Simulation summary

LC-ωPBE-D3(BJ)/SMD//B3LYP-D4 run on aqueous-phase silicon–nitrogen bond hydrolysis assisted by H3PO4 in silicon nitride modeled as the Si(NH2)3-N(SiH3)2 cluster, 3 further explicit waters, etchant at 1 mol/L, associative path (remark: this method missed its lab check; in ωB97M-V/SMD it lies below a neighboring minimum, so is no barrier from that side) finished: free energy of the fifth transition state (hydrogen transfer) with respect to the isolated reactants at 25 °C = -62.2 kJ mol⁻¹
HISS run on monoclinic HfO2 (space group #14), barium-on-hafnium substitution complexed with a fluorine-on-oxygen substitution, on the O site with 3 Hf neighbours at a mean 2.08 Å, net spin 1 μB at charge +2 and 0 μB at charge +1 (remark: the host also self-traps holes; such values missed their lab check) finished: vertical photoionization energy for hole emission from charge state +2 = 2.61 eV
transition-state theory with Eckart tunneling on PW6B95-D3(BJ)//ωB97X-D3(BJ) run on homogeneous gas-phase protolytic reaction between RhF6 and CH3CH2OH producing Rh(CH3CH2O)F5 and HF (remark: the same calculation in ωB97M-V missed its lab check on rates; in ωB97M-V at 300 °C it's limited by collisions, so only an upper bound; needs a change of spin, so may be far slower; overstated, as the saddle lies below the reactants) finished: lg(k/cm³ molecule⁻¹ s⁻¹) for reaction on the quartet spin surface at 100 °C and p → ∞ = -9.4, lg(k/cm³ molecule⁻¹ s⁻¹) for reaction on the quartet spin surface at 200 °C and p → ∞ = -9.4, lg(k/cm³ molecule⁻¹ s⁻¹) for reaction on the quartet spin surface at 300 °C and p → ∞ = -9.4, lg(k/cm³ molecule⁻¹ s⁻¹) for reaction on the quartet spin surface at 400 °C and p → ∞ = -9.4
transition-state theory on r²SCAN+rVV10 run on clean InN(000-1) 2x2, In adatom model, reaction GaCl3(g) → GaCl2* + Cl* (dissociative adsorption; GaCl2 goes to the In adatom and Cl to the N rest atom) at an adatom and the nearest rest atom (bare In and bare N), 1.30 nm² cell (remark: this method missed its lab check on barriers; a higher saddle may lie on the way; a spin crossing wasn't calculated) finished: log10 k_ads→TS (k in s⁻¹) at 400 °C = -14.9, log10 k_ads→TS (k in s⁻¹) at 550 °C = -9.6, log10 k_ads→TS (k in s⁻¹) at 700 °C = -5.9
LDA run on zinc blende Al0.75Sc0.25N with Hf on 4.17% of the cation sites and C on 4.17% of the anion sites, stress-free, one quasi-random Al34Sc12Hf2C2N46 cell (remark: not checked against measurements) finished: unit-cell edge length a = 4.488 Å
LAK ΔSCF on r²SCAN geometries run on amorphous gallium-zinc oxide (2:1 Ga:Zn), O atom (of those within 4 Å) whose 1s level changes most at an O vacancy holding one H (charge -1; with two electrons trapped on metals) (remark: not checked against measurements; a learned potential made the glass; without the cell's charged background, about 0.2 eV higher per unit of positive charge; some sites may ionize in a larger cell; some sites include a lasting rearrangement of the glass) finished: O 1s core-level binding energy shift relative to the O average in the defect-free film, averaged over the 4 sites bonded to 1 Ga and 2 Zn = -0.90 eV
TASK on r²SCAN geometries run on Si (Fd-3m) with O on 1.56% of the Si sites (7.7×10²⁰ cm⁻³), periodic array of neutral dopants, at the undoped r2SCAN lattice, site symmetry mm2, no spin-orbit coupling (remark: not checked against measurements) finished: doping-induced shift of the lowest level of the split conduction band edge = 0.018 eV, unfolding weight of the lowest-energy CBM sublevel = 81 %, energy of the second-lowest split conduction-band-edge level in the doped crystal relative to the undoped edge = 0.150 eV, unfolding weight of the second CBM sublevel in order of increasing energy = 13 %
rev-vdW-DF2 run on SiHCl3 on Mo3Si(110) with Si termination and an Cl precoverage of 8.9 per nm², 1.35 nm² cell finished: net atoms-in-molecules (AIM) charge of the adsorbate = 0.01 e, adsorption-induced work function shift Δφ = 0.07 eV, highest harmonic vibrational frequency of the adsorbate = 2233 cm^-1
r²SCAN+rVV10//rev-vdW-DF2 run on SiH3N(CH3)2* on Si-terminated C54-TiSi2(111) precovered with 8.8 Si*/nm², 1.36 nm² cell (remark: the same calculation in rev-vdW-DF2 missed its lab check on clean surfaces; an adsorbed state may be short-lived; it binds differently on the clean surface) finished: change in adsorption energy relative to the clean surface (positive = weaker binding) = 0.12 eV
HSE06+D3(BJ) run on an O vacancy near the interface of amorphous HfO2 on monolayer MoS2, 3.0 Å into the amorphous HfO2 from interface 2, at a site bonded to 4 Hf (remark: one site in one model; shallow levels aren't counted; a nearby site is lower; a lower state of another sort isn't counted; a lower structure may be missing) finished: thermodynamically stable charge state over the entire 1L-MoS2 band gap = 2 e
rev-vdW-DF2 on r²SCAN+rVV10 geometries run on one Cs atom on a substrate-free 1T-HfSe2 single layer with an isolated Se vacancy in the upper atomic plane of Se (remark: the same calculation in r2SCAN+rVV10 missed its lab check; may not be converged) finished: energy of the transition state for crossing the sheet, with the free atom as zero = 2.84 eV, transition-state energy for passing through the sheet, relative to an adatom on the pristine sheet = 5.54 eV
TASK on r²SCAN geometries run on GaSb (space group F-43m) doped with Ge to 1.1×10²¹ cm⁻³ (6.25% substitution of Ga), periodic array of neutral dopants, at the undoped r2SCAN+rVV10 lattice, no spin-orbit coupling (remark: not checked against measurements) finished: Ec(L) − E_CBM in the undoped host = 0.225 eV, doping-induced shift of the L valley relative to the conduction band edge = 0.154 eV, EΔ − E_CBM (undoped, valley at k = 0.81 kX) = 0.683 eV, change with doping in the height above the conduction band edge of the valley lying 0.81 of the way from Γ to X = 0.005 eV